{"compound": "Sb3AlAs2P2", "space_group": "Pmm2, no. 25", "system": "(1+1) SL", "method": "DFT-PBE", "mean distance from P to its 3 nearest neighbours [Å]": 2.610}